O2Pd in Pa-3, cubic by DFT-r2SCAN → volumetric mass density 7.86 g/cc, energy relative to the most stable decomposition products 69 meV per atom, cohesive energy (E_coh) 3.64 eV per atom, total DOS at the Fermi energy 0.43 per eV per atom; vs observed: O2Pd (rutile, P42/mnm): density 7.44 g/cm³ (powder, pycnometric)
As3Bi2K3O12 in C2/c, monoclinic by DFT-r2SCAN → volumetric mass density 5.12 g/cc, energy relative to the most stable decomposition products -25 meV per atom, cohesive energy (E_coh) 4.16 eV per atom
AsClZn2 in P4_12_12, tetragonal by r2SCAN+rVV10 → volumetric mass density 4.02 g/cc, cohesive energy (E_coh) 2.53 eV per atom
CoTe3 in Im-3, cubic by DFT-r2SCAN → volumetric mass density 6.88 g/cc, energy relative to the most stable decomposition products 127 meV per atom, cohesive energy (E_coh) 2.88 eV per atom, total DOS at the Fermi energy 0.19 per eV per atom